Calculated properties

rev-vdW-DF2 predicts that CuMoTi in P4/nmm has a density of states within about 0.4 eV of the Fermi level of 0.595 states/eV per atom. optB88-vdW gives Lu in P63/mmc a density of states within about 0.4 eV of the Fermi level of 1.539 states/eV per atom. DFT-LDA predicts that CoN in F-43m has a density of states within about 0.4 eV of the Fermi level of 0.711 states/eV per atom. DFT-LDA predicts that Sn2In2Ir in P4/nbm (2 + 2 superlattice) has a density of states within about 0.4 eV of the Fermi level of 0.466 states/eV per atom.